Calculations on C on O's site next to Hf on Al's site in α-Al2O3 (R-3c) (in its lowest form at each charge) with HSE06 hybrid DFT (remark: not checked against measurements) yield a lowest principal value of the elastic dipole tensor for q = -1, E_F = E_VBM (positive = expansive) of 18.7 eV, a P_2 (principal elastic dipole components ordered P_1 ≤ P_2 ≤ P_3, positive = expansive), q = -1, E_F = E_VBM of 32.2 eV and a maximum eigenvalue of the elastic dipole tensor P_ij for q = -1 and E_F = E_VBM (positive = expansive) of 34.2 eV.